Computed values

## AgRh2Se4 (space group Fd-3m)
HSE06 results
calculated energy gap: 0.00 eV

## CaZnF4 (space group I4_1/a)
GW (G₀W₀@r2SCAN) results
calculated energy gap: 9.90 eV

## Ag2MgTeSe4 (space group Imma)
HSE06 results
calculated energy gap: 0.00 eV

## Cs2SrYbAs2 (space group P-4m2)
r2SCAN+rVV10 results
calculated energy gap: 0.07 eV